a substrate-free HfO2 film with a thickness of 6 cation layers, cut parallel to the (101) plane of the polar Pca21 crystal (polar direction c, 36 Å² surface cell with 1 H⁺ attached to the negative face and 1 OH⁻ to the positive face) was studied in one-shot HSE06 on r²SCAN+rVV10 orbitals and geometries (remark: not checked against measurements; sensitive to the arrangement of H; the k-mesh can miss a band edge), where its ionization potential (IP) on the positive-polarization side equals 6.97 eV, its ionization potential (IP) of the negative polar face equals 6.85 eV, its electron affinity (positive polarization face) equals 1.53 eV, its electron affinity (negative polarization face) equals 1.41 eV and its calculated energy gap (counting any surface states) equals 5.4 eV.